DFT results

Al2O6PbSn [P-3m1] was studied in PBE, where its formation energy equals -1.9 eV/atom.